Relaxed structures from a DFT study of Ta on Si's site at the Si core of the Lomer edge dislocation in SiC (F-43m)

They can include metastable forms and reference structures, such as a clean host or a free molecule. Learned potentials proposed many of the starting structures, and made any amorphous part.

The defect in the dipole's cell (C280Si279Ta, net moment 1 μB), relaxed in r2SCAN:
560
Lattice="15.3561 -15.482 -1.5404 15.3562 15.482 1.5401 0 0 12.3218" pbc="T T T"
Si 15.315 -13.82 -0.001
C 13.917 -12.653 -0.001
C 16.97 -12.724 -0.001
Si 15.748 -9.396 -0.001
Si 18.826 -9.435 0.001
Si 12.739 -9.32 -0.001
Si 9.73 -9.209 0
C 14.277 -8.265 -0.002
C 17.312 -8.3 0
C 20.431 -8.347 0.001
C 8.187 -8.196 0
C 11.271 -8.209 -0.002
Si 6.646 -5.173 0.01
Si 9.732 -5.173 0.008
Si 12.736 -5.072 -0.003
Si 15.732 -4.988 -0.001
Si 18.82 -4.946 -0.001
Si 21.966 -4.877 0
Si 25.12 -4.878 0
C 8.194 -4.198 0.021
C 5.157 -4.091 0.027
C 11.195 -4.059 -0.004
C 14.164 -3.907 -0.002
C 17.215 -3.859 -0.001
C 20.339 -3.789 -0.001
C 26.747 -3.79 0
C 23.543 -3.691 0
Si 9.335 -1.036 0.005
Si 4.176 -0.678 0.003
Si 12.198 -0.679 -0.002
Si 1.124 -0.584 0
Si 15.25 -0.584 -0.001
Si 18.355 -0.516 -0.001
Si 28.732 -0.516 -0.001
Si 21.551 -0.365 0
Si 25.537 -0.365 0
Si 7.039 -1.032 0.081
C 15.068 -14.907 1.54
Si 14.075 -11.565 1.539
Si 17.124 -11.63 1.539
C 18.759 -10.555 1.54
C 15.665 -10.489 1.539
C 12.679 -10.376 1.539
Si 8.189 -7.189 1.544
Si 11.277 -7.193 1.542
Si 14.289 -7.196 1.538
Si 17.324 -7.189 1.539
Si 20.434 -7.198 1.54
Si 23.543 -7.203 1.54
C 6.639 -6.185 1.547
C 9.739 -6.186 1.545
C 12.779 -6.12 1.537
C 15.787 -6.081 1.539
C 18.867 -6.071 1.54
C 21.988 -6.032 1.54
Si 11.126 -3.02 1.539
Si 14.041 -2.823 1.539
Si 17.096 -2.758 1.539
Si 20.256 -2.665 1.54
Si 26.831 -2.666 1.54
Si 23.543 -2.536 1.54
C 9.605 -2.053 1.54
C 3.93 -1.762 1.54
C 12.445 -1.76 1.538
C 15.464 -1.671 1.539
C 18.559 -1.611 1.54
C 28.529 -1.612 1.54
C 21.772 -1.479 1.54
C 25.317 -1.48 1.54
Si 6.235 1.447 1.549
Si 10.139 1.438 1.539
Si 3.05 1.6 1.541
Si 13.326 1.597 1.539
Si 16.417 1.66 1.539
Si 19.438 1.757 1.54
Si 27.65 1.758 1.54
Si 22.255 2.085 1.54
Si 24.833 2.085 1.54
C 8.185 2.419 1.541
C 4.779 2.664 1.543
C 11.594 2.657 1.539
C 14.761 2.756 1.539
C 17.815 2.828 1.54
C 20.701 3.047 1.54
C 26.387 3.047 1.54
C 23.544 3.321 1.54
Si 6.622 5.954 1.542
Si 9.753 5.95 1.541
Si 12.902 6.04 1.54
Si 15.981 6.082 1.54
Si 18.992 6.16 1.541
Si 22.002 6.273 1.541
C 8.188 7.116 1.541
C 11.299 7.132 1.54
C 14.416 7.176 1.54
C 17.452 7.213 1.541
C 20.46 7.273 1.541
Si 12.908 10.533 1.54
Si 15.993 10.488 1.541
C 14.513 11.62 1.54
C 17.56 11.568 1.542
Si 8.189 -3.181 1.555
Si 5.245 -3.027 1.555
C 6.767 -2.06 1.584
Si 18.979 10.389 1.553
Si 15.315 -13.82 3.079
C 13.917 -12.653 3.08
C 16.97 -12.724 3.079
Si 15.749 -9.397 3.078
Si 18.826 -9.435 3.078
Si 12.741 -9.323 3.08
Si 9.731 -9.21 3.081
C 14.279 -8.266 3.078
C 17.313 -8.3 3.078
C 20.431 -8.347 3.079
C 8.189 -8.2 3.083
C 11.274 -8.213 3.081
Si 6.649 -5.169 3.086
Si 9.73 -5.169 3.083
Si 12.738 -5.075 3.078
Si 15.733 -4.989 3.079
Si 18.821 -4.946 3.08
Si 21.966 -4.877 3.08
Si 25.121 -4.878 3.08
C 8.189 -4.187 3.088
C 5.174 -4.07 3.088
C 11.199 -4.064 3.077
C 14.165 -3.908 3.078
C 17.215 -3.859 3.079
C 20.34 -3.789 3.08
C 26.748 -3.79 3.08
C 23.544 -3.69 3.08
Si 7.039 -1.037 3.095
Si 9.339 -1.04 3.078
Si 4.179 -0.677 3.08
Si 12.198 -0.678 3.078
Si 1.126 -0.583 3.08
Si 15.25 -0.584 3.079
Si 18.355 -0.516 3.08
Si 28.733 -0.516 3.08
Si 21.551 -0.364 3.08
Si 25.538 -0.364 3.08
C 5.898 0.38 3.082
C 10.479 0.377 3.077
C 2.801 0.515 3.08
C 13.576 0.514 3.079
C 16.664 0.575 3.08
C 19.761 0.672 3.08
C 27.328 0.673 3.08
C 22.726 1.068 3.081
C 24.363 1.068 3.081
Si 8.187 3.586 3.081
Si 4.907 3.771 3.081
Si 11.467 3.763 3.079
Si 14.606 3.848 3.079
Si 17.657 3.916 3.08
Si 20.609 4.098 3.081
Si 26.48 4.099 3.08
Si 23.544 4.286 3.081
C 6.596 4.79 3.081
C 9.779 4.787 3.08
C 12.97 4.921 3.079
C 16.065 4.99 3.08
C 19.053 5.105 3.081
C 22.013 5.268 3.081
C 25.075 5.268 3.08
Si 11.295 8.28 3.08
Si 14.403 8.287 3.08
Si 17.437 8.276 3.084
Si 20.456 8.288 3.085
C 18.944 9.349 3.09
C 9.743 9.449 3.08
C 12.863 9.407 3.08
C 15.94 9.395 3.081
Si 14.634 12.722 3.08
Si 17.688 12.656 3.08
C 16.267 13.81 3.08
C 15.068 -14.906 4.62
Si 14.075 -11.564 4.62
Si 17.123 -11.629 4.619
C 18.755 -10.55 4.616
C 15.665 -10.489 4.619
C 12.679 -10.376 4.621
Si 8.19 -7.188 4.622
Si 11.278 -7.192 4.62
Si 14.291 -7.199 4.618
Si 17.326 -7.19 4.619
Si 20.435 -7.199 4.62
Si 23.543 -7.204 4.62
C 6.641 -6.184 4.623
C 9.739 -6.185 4.62
C 12.783 -6.124 4.616
C 15.79 -6.083 4.619
C 18.868 -6.072 4.62
C 21.989 -6.032 4.62
Si 8.189 -3.177 4.622
Si 5.25 -3.021 4.621
Si 11.129 -3.022 4.616
Si 14.043 -2.824 4.619
Si 17.097 -2.759 4.62
Si 20.257 -2.665 4.62
Si 26.831 -2.666 4.62
Si 23.544 -2.536 4.62
C 6.771 -2.05 4.614
C 9.607 -2.054 4.614
C 3.93 -1.761 4.62
C 12.448 -1.762 4.617
C 15.466 -1.671 4.619
C 18.56 -1.611 4.62
C 28.529 -1.612 4.62
C 21.772 -1.479 4.62
C 25.317 -1.48 4.62
Si 6.233 1.446 4.615
Si 10.144 1.436 4.617
Si 3.049 1.6 4.62
Si 13.328 1.597 4.619
Si 16.418 1.661 4.62
Si 19.439 1.757 4.621
Si 27.65 1.758 4.62
Si 22.255 2.085 4.621
Si 24.833 2.085 4.621
C 8.185 2.416 4.62
C 4.778 2.664 4.619
C 11.596 2.657 4.619
C 14.762 2.756 4.62
C 17.815 2.828 4.621
C 20.701 3.047 4.621
C 26.387 3.047 4.62
C 23.544 3.322 4.621
Si 9.753 5.95 4.619
Si 6.622 5.953 4.619
Si 12.902 6.039 4.619
Si 15.98 6.08 4.621
Si 18.992 6.158 4.622
Si 22.002 6.271 4.622
C 8.188 7.116 4.62
C 11.298 7.131 4.62
C 14.415 7.175 4.62
C 17.45 7.209 4.622
C 20.459 7.269 4.623
Si 18.991 10.401 4.625
Si 12.91 10.533 4.62
Si 15.997 10.49 4.62
C 14.516 11.621 4.62
C 17.566 11.571 4.62
Si 7.049 -1.029 6.133
Si 15.314 -13.82 6.16
C 13.917 -12.653 6.16
C 16.969 -12.723 6.16
Si 15.749 -9.397 6.16
Si 18.827 -9.437 6.16
Si 12.739 -9.32 6.161
Si 9.73 -9.209 6.162
C 14.278 -8.266 6.16
C 17.313 -8.302 6.16
C 20.431 -8.348 6.16
C 8.188 -8.197 6.164
C 11.272 -8.209 6.162
Si 6.651 -5.167 6.161
Si 9.733 -5.17 6.158
Si 12.744 -5.079 6.155
Si 15.735 -4.99 6.159
Si 18.822 -4.947 6.16
Si 21.967 -4.877 6.16
Si 25.121 -4.878 6.16
C 8.195 -4.19 6.158
C 5.168 -4.077 6.153
C 11.208 -4.071 6.151
C 14.17 -3.91 6.158
C 17.218 -3.86 6.159
C 20.341 -3.789 6.16
C 26.748 -3.79 6.16
C 23.544 -3.691 6.16
Si 9.347 -1.042 6.152
Si 4.177 -0.677 6.155
Si 12.205 -0.682 6.157
Si 1.125 -0.584 6.16
Si 15.254 -0.585 6.16
Si 18.357 -0.516 6.16
Si 28.733 -0.516 6.16
Si 21.551 -0.364 6.161
Si 25.538 -0.364 6.161
C 5.899 0.385 6.155
C 10.484 0.376 6.154
C 2.8 0.516 6.161
C 13.58 0.514 6.159
C 16.666 0.575 6.16
C 19.762 0.672 6.161
C 27.327 0.673 6.16
C 22.726 1.068 6.161
C 24.363 1.068 6.161
Si 8.187 3.59 6.157
Si 4.902 3.78 6.152
Si 11.469 3.766 6.157
Si 14.607 3.849 6.16
Si 17.657 3.916 6.161
Si 20.609 4.098 6.162
Si 26.48 4.099 6.161
Si 23.545 4.286 6.162
C 6.595 4.793 6.158
C 9.779 4.788 6.159
C 12.971 4.923 6.159
C 16.066 4.99 6.161
C 19.053 5.105 6.162
C 22.014 5.267 6.163
C 25.075 5.268 6.162
Si 11.295 8.28 6.16
Si 14.403 8.286 6.16
Si 17.439 8.278 6.161
Si 20.457 8.29 6.163
C 9.743 9.449 6.16
C 12.863 9.407 6.16
C 15.94 9.395 6.159
C 18.948 9.353 6.161
Si 14.635 12.722 6.16
Si 17.689 12.657 6.16
C 16.268 13.81 6.16
C 6.764 -2.085 7.605
C 15.061 -14.906 7.7
Si 14.075 -11.564 7.701
Si 17.124 -11.63 7.701
C 18.758 -10.555 7.701
C 15.665 -10.489 7.701
C 12.678 -10.375 7.701
Si 8.188 -7.184 7.703
Si 11.274 -7.187 7.702
Si 14.289 -7.197 7.7
Si 17.326 -7.191 7.7
Si 20.434 -7.199 7.701
Si 23.543 -7.204 7.701
C 6.64 -6.176 7.705
C 9.734 -6.176 7.704
C 12.78 -6.12 7.7
C 15.789 -6.082 7.7
C 18.867 -6.073 7.7
C 21.989 -6.033 7.701
Si 8.207 -3.167 7.686
Si 5.233 -3.035 7.686
Si 11.15 -3.03 7.688
Si 14.051 -2.825 7.698
Si 17.101 -2.759 7.7
Si 20.258 -2.665 7.7
Si 26.83 -2.667 7.7
Si 23.544 -2.536 7.701
C 9.639 -2.062 7.674
C 3.916 -1.771 7.69
C 12.462 -1.762 7.697
C 15.473 -1.672 7.699
C 18.563 -1.612 7.7
C 28.527 -1.612 7.7
C 21.773 -1.48 7.701
C 25.316 -1.48 7.701
Si 10.162 1.433 7.695
Si 6.243 1.485 7.668
Si 3.047 1.602 7.697
Si 13.335 1.596 7.699
Si 16.42 1.66 7.701
Si 19.44 1.757 7.701
Si 27.649 1.758 7.701
Si 22.256 2.085 7.702
Si 24.834 2.085 7.701
C 8.175 2.429 7.699
C 4.773 2.682 7.688
C 11.601 2.662 7.696
C 14.765 2.757 7.7
C 17.817 2.828 7.701
C 20.702 3.047 7.702
C 26.387 3.047 7.701
C 23.545 3.321 7.702
Si 9.753 5.949 7.7
Si 6.621 5.953 7.7
Si 12.902 6.039 7.7
Si 15.982 6.082 7.701
Si 18.993 6.16 7.702
Si 22.003 6.273 7.703
C 8.188 7.115 7.7
C 11.299 7.131 7.7
C 14.416 7.176 7.7
C 17.452 7.213 7.702
C 20.46 7.272 7.704
Si 18.988 10.398 7.697
Si 12.909 10.533 7.7
Si 15.994 10.487 7.699
C 14.514 11.62 7.7
C 17.561 11.567 7.698
Si 15.314 -13.821 9.241
C 13.917 -12.653 9.241
C 16.971 -12.724 9.241
Si 15.748 -9.396 9.241
Si 18.827 -9.437 9.242
Si 12.739 -9.32 9.241
Si 9.729 -9.208 9.242
C 14.277 -8.265 9.241
C 17.313 -8.301 9.241
C 20.431 -8.347 9.242
C 8.187 -8.196 9.243
C 11.271 -8.209 9.241
Si 6.647 -5.16 9.243
Si 9.725 -5.157 9.241
Si 12.738 -5.074 9.24
Si 15.734 -4.989 9.24
Si 18.821 -4.947 9.241
Si 21.966 -4.878 9.241
Si 25.12 -4.878 9.241
C 8.18 -4.16 9.243
C 5.173 -4.059 9.246
C 11.199 -4.059 9.238
C 14.167 -3.908 9.239
C 17.216 -3.86 9.24
C 20.34 -3.789 9.241
C 26.747 -3.791 9.241
C 23.544 -3.691 9.241
Si 9.419 -1.016 9.197
Si 4.128 -0.705 9.233
Si 12.227 -0.677 9.235
Si 1.113 -0.586 9.24
Si 15.261 -0.584 9.239
Si 18.359 -0.516 9.241
Si 28.729 -0.516 9.24
Si 21.552 -0.364 9.241
Si 25.537 -0.365 9.241
C 10.548 0.389 9.234
C 2.784 0.515 9.24
C 5.796 0.516 9.238
C 13.599 0.514 9.239
C 16.673 0.575 9.241
C 19.764 0.672 9.241
C 27.325 0.673 9.241
C 22.726 1.068 9.242
C 24.363 1.068 9.241
Si 8.183 3.596 9.242
Si 4.907 3.774 9.242
Si 11.468 3.764 9.24
Si 14.608 3.849 9.241
Si 17.658 3.916 9.242
Si 20.609 4.098 9.242
Si 26.479 4.099 9.241
Si 23.544 4.286 9.242
C 6.594 4.795 9.241
C 9.779 4.787 9.24
C 12.971 4.922 9.24
C 16.066 4.99 9.241
C 19.054 5.106 9.242
C 22.014 5.268 9.243
C 25.075 5.268 9.242
Si 11.295 8.279 9.241
Si 14.403 8.287 9.241
Si 17.44 8.281 9.242
Si 20.458 8.293 9.243
C 9.743 9.448 9.241
C 12.863 9.406 9.241
C 15.94 9.396 9.24
C 18.95 9.359 9.242
Si 17.678 12.65 9.236
Si 14.631 12.721 9.24
C 16.262 13.808 9.24
Ta 6.983 -1.026 9.331
C 15.068 -14.907 10.781
Si 14.075 -11.564 10.781
Si 17.124 -11.629 10.782
C 18.756 -10.551 10.785
C 15.665 -10.489 10.781
C 12.678 -10.375 10.781
Si 8.187 -7.184 10.782
Si 11.273 -7.187 10.78
Si 14.288 -7.196 10.78
Si 17.325 -7.19 10.781
Si 20.434 -7.199 10.782
Si 23.543 -7.204 10.782
C 6.64 -6.175 10.783
C 9.733 -6.175 10.78
C 12.778 -6.119 10.78
C 15.788 -6.081 10.78
C 18.867 -6.072 10.781
C 21.988 -6.032 10.781
Si 8.198 -3.196 10.812
Si 5.207 -3.058 10.817
Si 11.124 -3.015 10.776
Si 14.042 -2.824 10.779
Si 17.097 -2.759 10.781
Si 20.256 -2.666 10.781
Si 26.83 -2.667 10.781
Si 23.543 -2.536 10.781
C 9.592 -2.039 10.778
C 3.916 -1.768 10.788
C 12.446 -1.759 10.778
C 15.466 -1.671 10.78
C 18.56 -1.612 10.781
C 28.526 -1.612 10.781
C 21.772 -1.48 10.781
C 25.316 -1.48 10.781
Si 10.155 1.432 10.777
Si 6.256 1.482 10.813
Si 3.051 1.6 10.784
Si 13.332 1.596 10.78
Si 16.42 1.66 10.781
Si 19.44 1.757 10.781
Si 27.65 1.758 10.781
Si 22.255 2.085 10.782
Si 24.833 2.085 10.782
C 8.179 2.437 10.787
C 4.779 2.679 10.795
C 11.598 2.66 10.781
C 14.764 2.757 10.781
C 17.816 2.829 10.782
C 20.702 3.047 10.782
C 26.387 3.047 10.781
C 23.544 3.321 10.782
Si 9.753 5.949 10.782
Si 6.621 5.953 10.783
Si 12.902 6.039 10.781
Si 15.982 6.082 10.781
Si 18.993 6.16 10.782
Si 22.002 6.273 10.783
C 8.188 7.115 10.782
C 11.299 7.131 10.781
C 14.416 7.176 10.781
C 17.452 7.214 10.782
C 20.46 7.273 10.783
Si 18.989 10.403 10.782
Si 12.908 10.532 10.781
Si 15.994 10.488 10.781
C 14.513 11.62 10.781
C 17.561 11.57 10.781
C 6.735 -2.14 10.965
C 5.896 0.383 12.332
C 10.476 0.378 12.32
C 2.8 0.515 12.322
C 13.575 0.514 12.321
C 16.664 0.575 12.321
C 19.761 0.672 12.322
C 27.327 0.672 12.321
C 22.726 1.068 12.322
C 24.363 1.068 12.322
Si 8.189 3.597 12.327
Si 4.905 3.78 12.331
Si 11.468 3.764 12.322
Si 14.607 3.849 12.321
Si 17.657 3.916 12.322
Si 20.609 4.098 12.322
Si 26.479 4.099 12.322
Si 23.544 4.286 12.322
C 6.595 4.795 12.326
C 9.781 4.79 12.324
C 12.971 4.922 12.321
C 16.066 4.99 12.322
C 19.053 5.106 12.322
C 22.013 5.268 12.323
C 25.074 5.268 12.322
Si 11.295 8.28 12.322
Si 14.403 8.287 12.321
Si 17.44 8.281 12.322
Si 20.457 8.293 12.323
C 9.742 9.449 12.322
C 12.863 9.407 12.321
C 15.94 9.396 12.322
C 18.949 9.358 12.324
Si 14.629 12.721 12.321
Si 17.675 12.65 12.323
C 16.26 13.809 12.322
